First-principles data

* Tl2Si2O5 (space group Fm-3m): DFT (r2SCAN) density 4.83 g cm⁻³, formation energy with respect to competing phases -6 meV/atom, E_coh 5.40 eV/atom
* Mg6BeB2 (space group P31m): DFT (PBEsol) density 1.91 g cm⁻³, formation energy with respect to competing phases 114 meV/atom, total DOS at the Fermi energy 0.32 per eV per atom
* Tl4CdNb2O8 (space group C2): an independent-particle absorption spectrum (r2SCAN, shifted to HSE06's gap) calculated blueshift of the optical absorption onset from the electronic band gap 0.11 eV, birefringence at 589 nm 0.142, optical constant n at 589 nm 2.16
* RuSi2 (space group Cmce): DFT (r2SCAN) ΔE_f -0.56 eV/atom [experiment: RuSi2 (phase not stated): formation enthalpy -16 kcal/mol, or -0.231 eV/atom (298 K)]